With r2SCAN+rVV10 shifted to the HSE06 gap, we obtain for RbPbBr2Cl [I4/mcm] a long-wavelength refractive index of 1.97, a high-frequency dielectric constant ε_∞ of 3.88, a refractive index n (λ = 589 nm) of 2.08, a double refraction at long wavelengths of 0.052, a birefringence at 589 nm of 0.066 and an Abbe value of 9.9.